DFT results

Calculations on B2 RhAl in Pm-3m (-1% biaxial strain in the (110) plane) with PBEsol yield a density of states within about 0.2 eV of the Fermi level of 0.301 states/eV per atom, a mean Fermi velocity of 5.326 10⁵ m/s, an energy relative to the unstrained cell of 3.399 meV/atom and a mean in-plane stress, positive in tension of -4.104 GPa.